Tl2InBr3 (space group Amm2, no. 38) by hybrid DFT (HSE06) => calculated least direct gap 2.12 eV
Lu2MgO4 (space group Fd-3m, no. 227) by DFT (r2SCAN) => volume 13.5 Å³ per atom
BaGa2GeS6 (BGGS) (space group P1, no. 1) by r2SCAN+rVV10 => density 3.90 g/cm³, energy above competing phases -20 meV/atom, cohesive energy 4.21 eV/atom [measured: BaGa2GeS6 (trigonal, R3): density 3.902 g/cm³ (X-ray density)]
Eu2OI2 (space group Ibam, no. 72) by DFT (r2SCAN) => volume 30.8 Å³ per atom
K2CrCl4 (space group P21/c) by r2SCAN+rVV10 => density 2.40 g/cm³, energy above competing phases 15 meV/atom, cohesive energy 3.49 eV/atom
Ru2OsCu (space group P-6m2, no. 187) by DFT (r2SCAN) => volume 13.3 Å³ per atom
Li2FeF4 (space group Pbam) by PBEsol+U+V (U and V by linear response) => largest moment of an atom by PBEsol+U+V 3.38 μB
NpPd2 (space group Fd-3m) by DFT (PBE) => volume 18.8 Å³ per atom
Li3NbSiN4 (space group I-4, no. 82) by DFT (r2SCAN) => net moment 0.00 μB per atom
RhTeF (space group P63/mmc, no. 194) by hybrid DFT (HSE06) => calculated least direct gap 2.39 eV
Cs2AgLuCl6 (space group Fm-3m, no. 225) by hybrid DFT (HSE06) => calculated least direct gap 5.71 eV
K2FeAs2 (space group Ibam), double counting: fixed, kelvin: 600 by PBEsol+DMFT at 600 K with a fixed double counting, paramagnetic => paramagnet's gap by DMFT 0.0 eV, paramagnet's largest lasting local moment along one axis by DMFT 1.6 μB, largest instantaneous local moment along one axis by DMFT 2.25 μB